Computed values

a-HfO₂ slab with 6.7 surface OH per nm², reaction O-H* + Hf(NMe2)4 → O-Hf(NMe2)3* + HNMe2 (Hf(NMe2)4 = tetrakis(dimethylamido)hafnium) at a full inhibitor layer of dichlorodimethylsilane (bound by SiMe2Cl2 + H* → SiC2H6Cl* + HCl; 3.3 per nm²), less one molecule per cell,, supercell area of 1.19 nm² by ωB97M-V//r2SCAN+rVV10 (remark: not checked against measurements; one patch of a glass that a learned potential made) => reaction energy with the products still adsorbed, referenced to the separated reactants -1.57 eV, reaction energy between isolated reactants and isolated products -1.19 eV
TiN (100), bare, reaction C2F3O2* → C2F3O* + O* at a full inhibitor layer of CF3COOH (bound by CF3COOH → C2O2F3* + ½ H2; 5.6 per nm²), supercell area of 1.78 nm² by optB88-vdW//r2SCAN+rVV10 (remark: r2SCAN+rVV10 missed its lab check on layers' densities and losses; the products may lie far above their lowest places) => reaction energy to the adsorbed products 2.34 eV